First-principles data

Crystal	Symmetry	Theory	Remark	mh* (harmonic average over directions) [mₑ]
LaAlTa2O8	Imm2, orthorhombic	r2SCAN+D3(BJ)	-	1.276
ZrAuAl	F-43m, cubic	mTASK	-	0.325
In2AlP2N	Cm, monoclinic	r²SCAN	doubtful	0.535
MnSbO2I	P2_1/m, monoclinic	GGA-PBEsol	not the ground state; doubtful	1.540